Simulation summary

Cu2SrS2 (Fddd, #70) / HSE06 hybrid DFT / theoretical smallest valence-to-conduction band separation at the same k-point: 1.93 eV / theoretical electronic band gap E_g with SOC included: 1.92 eV